Computed values

## LiSc$_2$BiO$_6$ (lithium scandium bismuth oxide) (space group R3)
QSGW results
computed band gap: 4.72 eV

## intermetallic BaIn$_2$Ga$_2$ (space group I4/mmm), 2 GPa
HSEsol+SOC results
computed band gap: 0.00 eV